{"formula": "2H-AuAlO2", "xc": "SCAN+rVV10", "V/N [Å³/atom]": 11}
{"formula": "rhombohedral Ge7Si3", "sg": "R3m", "xc": "HSE06", "E_form [eV atom⁻¹]": 0.0}
{"formula": "tetragonal Ga3P2As", "sg": "I-4m2", "case": "biaxially strained by -1% in the (001) plane", "xc": "DD-r2SCANH", "calculated electronic band gap [eV]": 2.0}
{"formula": "orthorhombic Sb2ZrO5", "sg": "Cmc2_1", "xc": "SevenNet-0 (machine-learned potential)", "V/N [Å³/atom]": 16}
{"formula": "tetragonal NiAl4Sn", "sg": "P4/mmm", "xc": "PBEsol", "E_form [eV atom⁻¹]": -0.2}
{"formula": "rhombohedral Sc2YAl2N5", "sg": "R-3m", "xc": "r2SCAN", "E_form [eV atom⁻¹]": -1.7}
{"formula": "tetragonal SrRuIrAs2", "sg": "I-4m2", "xc": "HSE06", "V/N [Å³/atom]": 20}
{"formula": "monoclinic CuInSn", "sg": "P2_1/m", "xc": "PBEsol", "remark": "without LO-TO splitting", "maximum zone-center phonon frequency (no LO-TO splitting) [1/cm]": 194}
{"formula": "monoclinic Sn4SiGe3", "sg": "Cm", "case": "+0.5% strain applied along the [001] axis", "xc": "r2SCAN", "calculated electronic band gap [eV]": 0.0}
{"formula": "La4In2O", "sg": "I4/mmm", "xc": "r2SCAN", "DOS within ~0.2 eV of EF [states/eV per atom]": 0.592}
{"formula": "Li2SnSe3", "sg": "Imm2", "xc": "PBEsol", "E_form [eV atom⁻¹]": -0.8}
{"formula": "cubic Li2AuCl", "sg": "Fm-3m", "xc": "HSEsol", "frequency of the lowest Γ-point optical mode (negative values denote imaginary frequencies) [1/cm]": -51.35}